Calculated properties

rMS-RPBEl gives K₂CaBr₄ (space group I4/mmm) a hole eff. mass (directional harmonic avg.) of 2.406 m₀.
HSE06 predicts that Ba₂MgSb₂ (space group P3̄m1) has a volume of 39.1 Å3/atom.
TASK gives Cs₂Rb₂AgAuP₂ (space group C2) (shear strain of +2.4% between the [010] and [100] directions) an average electron effective mass of 0.51 m₀.
Experimentally, ZnTe (F-43m) has a band gap of 2.3 eV (300 K). r²SCAN+D3(BJ) predicts that ZnTe (space group P63mc) (started as P63mc (form 1)) has a theoretical minimum direct band gap of 1.804 eV.
r²SCAN gives Hg₃Be₂S₅ (space group R3m) (-3% uniaxial deformation along [0001]) a theoretical bandgap of 0.66 eV.
evGW@r²SCAN predicts that Be₂Zn₃SSe₄ (space group I4̄m2) has a theoretical minimum direct band gap of 3.643 eV.
r²SCAN+D3(BJ) predicts that Ta₂SnTe₃S₃ (space group Cm) has a volume of 25.0 Å3/atom.
PBEsol gives BeCuGaTe3 (space group Cc) a formation energy of -0.26 eV atom⁻¹.
PBEsol gives PbCdSn2Te4 (space group I4/mmm) a volume of 30.6 Å3/atom.
r²SCAN+D3(BJ) predicts that Sb₂STe₂ (space group P2/m) (-2% uniaxial deformation along [010]) has a threshold energy for strong absorption (10 per micrometer) of 0.934 eV, a reflectance R at λ = 589 nm of 61.19 %, a refractive index n (λ = 589 nm) of 5.067, an extinction coefficient κ (λ = 589 nm) of 3.926, a refractive index n (λ = 193 nm) of 1.050 and an extinction coefficient κ (λ = 193 nm) of 1.644.
PET-OMat-S (machine-learned potential) predicts that TiBi₂ (space group Pnma) has a formation energy of -0.02 eV atom⁻¹.
MACE-MPA-0 (machine-learned potential) gives AuSbO2 (space group P63/mmc) a C44 of 10.76 GPa, a ν_VRH of 0.402, an aggregate compressional wave velocity V_P of 3.382 km/s, a transverse sound velocity v_t of the polycrystalline aggregate of 1.368 km/s and an elastic-constant Debye temperature T_D of 177.0 K.
SCAN predicts that PdNi₃Ge₂ (space group P4mm) (remark: doubtful: it includes the strain energy of another functional's geometry) has a formation energy of -0.39 eV atom⁻¹.
PBEsol predicts that Al₂B₆N₅P₃ (space group P3m1) (+1% uniaxial deformation along [11̄00]) has a volume of 9.3 Å3/atom.
r²SCAN predicts that Sc3Ti5N8 (space group R-3m) has a near-Fermi-level density of states (DOS, window half-width ≈ 0.4 eV) of 0.353 states/eV per atom.
SevenNet-l3i5 (machine-learned potential) predicts that ZnSnO₃ (space group R32) (keeping the ZnPbO₃ lattice) has a polycrystalline shear modulus in the Voigt-Reuss-Hill approximation of 24.74 GPa, an aggregate Young's modulus Y (VRH) of 68.19 GPa, a C11 of 168.0 GPa, a C12 of 87.96 GPa, a C13 of 39.93 GPa and a C33 of 172.6 GPa.
r²SCAN predicts that Ni₃Al₅ (space group C2/m) ((001)-plane biaxial strain: +1.5%) has a near-Fermi-level density of states (DOS, window half-width ≈ 0.2 eV) of 0.301 states/eV per atom, an energy relative to the unstrained structure of 3.399 meV/atom and an average in-plane normal stress (+ tensile, − compressive) of 2.751 GPa.
HSE06 predicts that IrNiCu₂ (space group C2/m) ((100)-plane biaxial strain: +1%) has a near-Fermi-level density of states (DOS, window half-width ≈ 0.2 eV) of 0.363 states/eV per atom, a mean Fermi speed of 5.726 10⁵ m/s, an energy relative to the unstrained structure of 3.456 meV/atom and an average in-plane normal stress (+ tensile, − compressive) of 4.495 GPa.
PET-MAD-S 1.6 (machine-learned potential) predicts that FrAgSnCl₂F₄ (space group C2) has a volume of 25.3 Å3/atom.
PBEsol gives VNi (space group Amm2) a volume of 11.6 Å3/atom.
WC predicts that KRb₃Li₄Te₄ (space group I4mm) has a theoretical minimum direct band gap of 2.375 eV.
r²SCAN predicts that In₅GaSb₆ (space group C222) ((010)-plane biaxial strain: +2%) has a lattice parameter a of 6.617 angstrom, a lattice parameter b of 19.05 angstrom, a lattice constant c of 6.620 angstrom, a calculated density of 5.471 g/cm^3, an average nearest-neighbor distance ⟨d_NN⟩ of 2.790 angstrom and a shortest Sb–neighbor distance in the first coordination shell of 2.707 angstrom.
PBEsol gives UFe2Si2 (space group I4/mmm) (+1.5% biaxial strain in the (001) plane) a volume of 14.2 Å3/atom.
rVV10 predicts that C₆H₆Se₄ (space group P2₁) has a volume of 13.9 Å3/atom.